Calculated properties

At the BEEF-vdW level, a Zn_Sc center in scheelite-type scandium orthovanadate (1 in 10) (remark: doubtful: it includes the strain energy of another functional's geometry) shows a ΔE_sub of 7.8 eV. According to PBEsol, a P_C center in hexagonal TaMo₃C₂N₂ (P6̄m2) (1 in 8) has a ΔE_sub of 0.2 eV. At the HSE06 level, a Si_Ge center (next to 1 Ge and 4 Rh) in orthorhombic Y₂IrRh₃Ge₄ (C222) (1 in 12) shows a ΔE_sub of -0.6 eV. At the r²SCAN+SOC level, V substituting for Ta in Ti3TaIn2 (P4/mmm) (1 in 4) (remark: doubtful: it includes the strain energy of another functional's geometry) shows a ΔE_sub of 0.1 eV. According to HSE06, a Mn_Ti center in orthorhombic TiRh₅ (Cmmm) (1 in 6) has a ΔE_sub of 2.1 eV. At the PBEsol level, a Sn_Ga center in rock salt gallium monotelluride (Fm3̄m) (1 in 27) shows a ΔE_sub of 0.2 eV. At the SevenNet-l3i5 (machine-learned potential) level, a Zn_Co center in tetragonal Co₂Al₃ (I4/mmm) (1 in 10) (remark: doubtful: it relaxed to a cell whose proportions differ from the given one's by over 8%) shows a ΔE_sub of 1.8 eV. According to HSE06+D3(BJ), a Re_Mo center (site 2 of 2) in orthorhombic WTiMo₂S₈ (Pmm2) (1 in 4) (remark: doubtful: it includes the strain energy of another functional's geometry) has a ΔE_sub of 0.1 eV.